Calculated properties

At the SevenNet-0+D3(BJ) (machine-learned potential) level, BiSb3STe5 in #6 (+2.4% uniaxial strain along [001]) shows a lowest zone-centre optic mode frequency (negative when imaginary) of 29.61 1/cm. According to rVV10, GeBi4Te7 in P-3m1 (-2% biaxial strain in the (0001) plane) has a lowest zone-centre optic mode frequency (negative when imaginary) of 15.30 1/cm. At the HSE06 level, WNi4 in I4/m shows a lowest zone-centre optic mode frequency (negative when imaginary) of 164.7 1/cm. At the LDA level, HfZr2 in #191 shows a lowest zone-centre optic mode frequency (negative when imaginary) of 84.84 1/cm. At the SevenNet-l3i5 (machine-learned potential) level, Hf2Ti2CN3 in #156 shows a lowest zone-centre optic mode frequency (negative when imaginary) of 82.78 1/cm. According to r2SCAN, scandium orthoniobate in #12 has a lowest zone-centre optic mode frequency (negative when imaginary) of 83.63 1/cm, a direction-averaged optical dielectric constant of 4.286 and a mean long-wavelength refractive index of 2.070. According to PBEsol, PdNiSi2 in #8 has a lowest zone-centre optic mode frequency (negative when imaginary) of 131.2 1/cm. According to vdW-DF3-opt1, WO3 in P4/nmm (+4.5% shear strain between [001] and [110]) has a lowest zone-centre optic mode frequency (negative when imaginary) of -161.2 1/cm.